Simulation summary

BiPTe2S (P2/m) by r2SCAN+D3(BJ) -> mean bond length between the P site and its 6 nearest neighbours 2.814 Å
P₂Se₃ (P2₁/m) by GGA-PBEsol -> mean bond length between the P site and its 6 nearest neighbours 2.625 Å
ScPSe3 (P21/m) by GGA-PBEsol -> mean bond length between the P site and its 6 nearest neighbours 2.610 Å